- tetragonal FeCu$_2$Ga$_3$ [P4/mmm]: r2SCAN C33 187.4 GPa, C44 76.60 GPa, Poisson's ratio (Hill) 0.320, speed of sound (longitudinal, polycrystalline) 5.111 km s⁻¹, transverse elastic wave velocity in the polycrystal 2.631 km s⁻¹, Debye temperature derived from elastic moduli 376.6 K
- Rb2SrCaAsP [Pm]: PBE0 calculated smallest direct gap 2.638 eV